{"compound": "clean AlN(10-10)", "system": "Si atom (in SiH3; bonded to 3 H, and to N of the surface) of the adsorbed product of the step SiH3(NiPr2) → SiH3* + NiPr2*, coverage 1.08 per nm²", "method": "r2SCAN ΔSCF on r2SCAN+rVV10 geometries", "remark": "its lab check passed, but had no case like this; the product may have lower forms", "core-level Si 2p3/2 binding energy (from the vacuum level of the adsorbate-free surface, calibrated to one measured line) [eV]": 106.29}
{"compound": "non-crystalline ZrO2 layer over a non-crystalline Al2O3 underlayer", "system": "Zr atom (bonded to 4 O at 1.94 to 2.01 Å; 2.4 Å from the defect's centre; 1.1 Å into the amorphous ZrO2 from the interface) at an O vacancy (charge +2; 1.1 Å into the amorphous Al2O3 from the interface) in a stack", "method": "PBEsol ΔSCF on HSE06 geometries", "remark": "atoms' shifts narrowly missed their lab check; one small model of the interface", "core-level Zr 3d binding-energy shift (relative to the mean line inside the amorphous ZrO2 without the defect) [eV]": 0.43, "initial-state part of the Zr 3d shift (relative to the mean line inside the amorphous ZrO2 without the defect) [eV]": 0.20, "final-state (screening) part of the Zr 3d shift (relative to the mean line inside the amorphous ZrO2 without the defect) [eV]": 0.23}
{"compound": "hydroxylated monoclinic HfO2(-111), with 2.3 terminal OH and 2.3 bridging OH per nm²", "system": "band of the symmetric Hf-O stretch of OH bonded to two Hf (2 modes per cell) at the reacting site before the step O-H* + O-Hf(OH)3* → (O)2Hf(OH)2* + H2O (earlier: HfCl4 binds at O-H and loses Cl as HCl, then H2O replaces the grafted group's Cl with OH, releasing HCl (three times)), 1.3 nm² cell", "method": "rev-vdW-DF2", "mean length of the stretching bonds [Å]": 2.121}
{"compound": "reaction of adsorbed ZrF4 with adsorbed AlH3 to adsorbed AlH3F and adsorbed ZrF3 on Al-terminated D0₂₃-ZrAl3(110)", "method": "harmonic transition-state theory on r2SCAN+rVV10//rev-vdW-DF2", "remark": "the same calculation in rev-vdW-DF2 missed its lab check on barriers", "log10 of the forward rate constant in s⁻¹ (200 °C, per site at unit coverages)": -1.2, "log10 of the forward rate constant in s⁻¹ (300 °C, per site at unit coverages)": 1.4, "log10 of the forward rate constant in s⁻¹ (400 °C, per site at unit coverages)": 3.2, "log10 of the backward rate constant in s⁻¹ (300 °C, per site at unit coverages)": 9.7}